We ran r2SCAN on B substituting for Si at the Σ3 (112)[1-10] symmetric tilt grain boundary in diamond-cubic Si (substituting on the most open Si site, charge 0, one solute atom per 1.45 nm²) (remark: not checked against measurements; its zero is rough, as the thin grains aren't like the bulk; a carrier is delocalized, so it depends on the cell's size) and found that its segregation energy relative to a substitutional site in bulk Si (negative = favorable segregation) is 0.60 eV.